Ta(NtBu)(NEt2)3 adsorbed on bare TiN(100), 0.56 intact molecules per nm²; rev-vdW-DF2; d$_{min}$(N_ads-Ti_surf): 2.29 angstrom